Simulation summary

DFT (r2SCAN) predicts that CeHf3O8 (P-1) has a single-axis r.m.s. amplitude of vibration of O at 0 K of 5.5 pm, a single-axis r.m.s. amplitude of vibration of O at room temperature of 7.9 pm, a single-axis r.m.s. amplitude of vibration of Ce at 0 K of 2.9 pm, a single-axis r.m.s. amplitude of vibration of Ce at room temperature of 6.0 pm, a single-axis r.m.s. amplitude of vibration of Hf at 0 K of 2.8 pm and a single-axis r.m.s. amplitude of vibration of Hf at room temperature of 5.8 pm.